According to HSE06, MgIn2(010) [Cm] (5.0 Å film) has a calculated band gap Eg of 0.00 eV.

According to HSE06, BaAu3Ge [I4mm] has a calculated band gap Eg of 0.00 eV.

According to HISS, Ru3Co2Ni2 [Cm] has a calculated band gap Eg of 0.00 eV.

According to GW (G0W0 from PBE), an ultrathin sheet of H2Cd2O3 [P-3m1] (2 layers) has a calculated band gap Eg of 2.19 eV.

At the BLYP level, the (110) surface of Na3BrI2 [I4/mmm] (6.3 Å film) shows a calculated band gap Eg of 3.92 eV.

According to WC, a (001)-oriented slab of HfTaSi (about 7 Å thick (on the ordered crystal's own axes), with Nb for the outermost Hf) has a calculated band gap Eg of 0.00 eV.

At the optB88-vdW level, ordered Cd0.5Hg0.5S(110) [I-42d] (6.2 Å film) shows a calculated band gap Eg of 1.33 eV.

At the HSE06 level, PdCu8(100) [I4/mmm] (7.6 Å film) shows a calculated band gap Eg of 0.00 eV.

According to HSE06, a (010) film of CaMg5Sn6 (about 14 Å thick ({110} on the underlying tetragonal axes), with Li for the outermost Mg) has a calculated band gap Eg of 0.00 eV.

At the HSE06 level, Ag8In [I4/mmm] shows a calculated band gap Eg of 0.00 eV.

According to HSE06+D3(BJ), VSn2TaTe5Se3 [Pm] has a calculated band gap Eg of 0.00 eV.

At the HISS level, an ultrathin sheet of CaPS3 [R-3] (4 layers) shows a calculated band gap Eg of 4.39 eV.

At the HSE06+D3(BJ) level, Ti2Sn2SSe7 [Cm] shows a calculated band gap Eg of 0.00 eV.

At the HSEsol level, the (100) surface of Ti2Pt2In [P4/mbm] (11.0 Å film) shows a calculated band gap Eg of 0.00 eV.

According to HSE12, the (001) surface of Au2CuSn4 [C2/m] (5.9 Å film) has a calculated band gap Eg of 0.00 eV.

According to vdW-DF3-opt2, TiRu3P2 [Pmc21] has a calculated band gap Eg of 0.00 eV.

Experiment gives SrSnO3 (orthorhombic, Pnma) an optical gap of 3.88 eV (powder, UV-Vis reflectance). According to HISS, SrSnO3 [R-3c] has a calculated band gap Eg of 4.57 eV.

According to HSE06, ordered Zn0.375Cd0.625S [Cm] has a calculated band gap Eg of 2.49 eV.

According to r²SCAN+SOC, Ta5W3 [P4/mmm] has a calculated band gap Eg of 0.00 eV.

According to N12-SX, SrLaAsS(11-20) [R3m] (6.5 Å film) has a calculated band gap Eg of 1.00 eV.

According to HSE06, Mn2Bi3(10-11) [R-3c] (8.5 Å film) has a calculated band gap Eg of 0.00 eV.

At the HISS level, the (10-10) surface of Ca2MgS3 [P-3m1] (10.1 Å film) shows a calculated band gap Eg of 3.19 eV.

According to rev-vdW-DF2, BaPdAgZn(11-20) [R3m] (9.0 Å film) has a calculated band gap Eg of 0.00 eV.

At the HSE06 level, an ultrathin sheet of Sn2ZrF8 [C2/m] (1 layer) shows a calculated band gap Eg of 5.73 eV.

At the HSE06 level, LaCu3Ge2(10-10) [P63/mmc] (7.1 Å film) shows a calculated band gap Eg of 0.00 eV.

According to SOGGA, the (100) surface of Pd3Sn [I4/mmm] (8.1 Å film) has a calculated band gap Eg of 0.00 eV.

According to LDA, the (10-10) surface of Y6MoSb2 [P-62m] (7.0 Å film) has a calculated band gap Eg of 0.00 eV.

When bulk GaP (zinc blende, F-43m) is measured, the band gap is 2.26 eV (indirect). At the PBEsol level, the (0001) surface plane of GaP (gallium phosphide) [R-3m] (6.4 Å film) shows a calculated band gap Eg of 1.93 eV.

Experimentally, bulk HgS (P3121) has a band gap of 2.1 eV (red form). At the LDA level, the (100) surface plane of HgS (mercury sulfide) [Pmn21] (3.8 Å film) shows a calculated band gap Eg of 0.95 eV.

According to HSE12s, VFeSb(11-20) [P63/mmc] (8.7 Å film) has a calculated band gap Eg of 0.00 eV.

At the PBEsol level, BaCoSi(100) [P4/nmm] (9.7 Å film) shows a calculated band gap Eg of 0.00 eV.

According to r²SCAN+SOC, NbV4Pt5(110) [P4/mmm] (7.6 Å film) has a calculated band gap Eg of 0.00 eV.